First-principles data

With PBE+D3(BJ), we obtain for HfSn3Se8 in P2/m, no. 10 a mean spacing of the layers of 6.030 Å.